compound	symmetry	case	functional	result
rhombohedral SrLaAlHfO6	R3	Ag interstitial (Ag_i)	the study of a defect (r²SCAN, against HSE06's band edges)	E_form (mid-gap Fermi level, growth conditions favoring the defect) 6.24 eV; silver interstitial defect formation energy relative to the pure element, with the Fermi level at midgap 6.24 eV
NaY2CuO4	P-3m1	Ca on Y's site	the study of a defect (r²SCAN, against HSE06's band edges, with one trapped carrier's self-interaction removed)	E_form (mid-gap Fermi level, growth conditions favoring the defect) -0.82 eV
orthorhombic LaInN2	Pna2_1	Mg at the In position (Mg_In)	the study of a defect (r²SCAN, against HSE06's band edges)	E_form (mid-gap Fermi level, growth conditions favoring the defect) 1.00 eV
tetragonal AgCu2TaSe4	P-42m	H interstitial (H_i)	the study of a defect (r²SCAN, against HSE06's band edges)	E_form (mid-gap Fermi level, growth conditions favoring the defect) 2.23 eV
tetragonal K2PdSi5S12	P4/nbm	P at the S position (P_S)	the study of a defect (r²SCAN, against HSE06's band edges, with one trapped carrier's self-interaction removed)	E_form (mid-gap Fermi level, growth conditions favoring the defect) 1.61 eV; peak position of the acceptor luminescence band 1.65 eV
orthorhombic GaAl4As3P2	Cmc2_1	Ge at the As position (Ge_As)	the study of a defect (r²SCAN, against HSE06's band edges)	E_form (mid-gap Fermi level, growth conditions favoring the defect) 0.52 eV
tetragonal LiAlO2	I-42d	missing Li atom (V_Li)	the study of a defect (r²SCAN, against HSE06's band edges, with one trapped carrier's self-interaction removed)	E_form (mid-gap Fermi level, growth conditions favoring the defect) 1.28 eV
zincblende MgSe	-	Li at the Mg position (Li_Mg)	the study of a defect (r²SCAN+rVV10, against HSE06's band edges, with one trapped carrier's self-interaction removed)	E_form (mid-gap Fermi level, growth conditions favoring the defect) 0.38 eV
monoclinic TaTeI3	C2/c	H interstitial (H_i)	the study of a defect (r²SCAN+rVV10, against HSE06's band edges)	E_form (mid-gap Fermi level, growth conditions favoring the defect) 1.48 eV
monoclinic Ba2CaSnTe4	Cm	H interstitial (H_i)	the study of a defect (r²SCAN, against HSE06's band edges)	E_form (mid-gap Fermi level, growth conditions favoring the defect) 1.30 eV
tetragonal GaB4As5	I-4m2	H interstitial (H_i)	the study of a defect (r²SCAN+rVV10, against HSE06's band edges)	E_form (mid-gap Fermi level, growth conditions favoring the defect) 2.11 eV
orthorhombic Cs4NbAlAs4	I222	H interstitial (H_i)	the study of a defect (r²SCAN+rVV10, against HSE06's band edges)	E_form (mid-gap Fermi level, growth conditions favoring the defect) 1.47 eV